First-principles data

CuGa₃P₂Se₂ [P4̄m2]
functional: r2SCAN
pressure dependence ∂νi/∂P of the highest-frequency vibration: 5.1 cm-1/GPa
mode Grüneisen parameter γ of the highest optical phonon: 1.07
minimum mode Grüneisen parameter for frequencies at or above 50 cm-1: -0.7
bulk modulus (K): 78 GPa